DFT results

PBEsol+D3 gives MgCu<sub>3</sub>O<sub>4</sub> [Pm-3m] (remark: doubtful: it includes the strain energy of another functional's geometry) a ΔH<sub>f</sub> of -1.1 eV atom⁻¹. PBEsol predicts that the (110) surface plane of TiMn<sub>2</sub>Sb [Fm-3m] (8.5 Å thick layer) (remark: doubtful) has a computed band gap of 0.0 eV. HSE06 gives neutral V<sub>Se</sub> (next to 1 In and 2 Sb) in a sheet of InSbSe<sub>3</sub> (periodic cell with 20 atoms) (remark: doubtful) a computed max. energy gap near E<sub>F</sub> of 0.420 eV. PBEsol predicts that the (110) surface of AgP3O8 [C2/m] (12.3 Å film) has a computed E<sub>g</sub>^dir of 2.355 eV.